Q: What does r²SCAN give for Ir at the Σ9 symmetric tilt boundary with GB plane (114) and tilt axis [11̄0] in bcc Mo (substituting for Mo 2.1 Å from the boundary plane, one solute atom per 0.84 nm²) (remark: this method missed its lab check)?
A: The segregation energy from a substitutional site in bulk Mo (negative if bound) is -0.75 eV.